DFT results

r²SCAN on HSE06 geometries run on β-Si3N4 [P63/m], Si on N's site next to a vacancy of N, charge +1, spin 1/2, on the N site with 3 Si at a mean 1.73 Å and the N site with 3 Si at a mean 1.74 Å, about C1 symmetry finished: total nitrogen spin population = 0.29 electrons, total silicon spin population = 0.71 electrons
HSE06 run on orthorhombic Si₂N₂O [Cmc2₁], V_N-V_Si complex, net charge +1, spin quantum number 1, approx. C1 local symmetry finished: total nitrogen spin population = 1.78 electrons, total oxygen spin population = 0.15 electrons, total silicon spin population = 0.06 electrons
r²SCAN on HSE06 geometries run on wurtzite ZnO [P6₃mc], Nᵢ defect, q = +2, S = 1/2, approximate Cs symmetry (remark: this charge is never the stable one) finished: total nitrogen spin population = 0.64 electrons, total oxygen spin population = 0.32 electrons, total zinc spin population = 0.03 electrons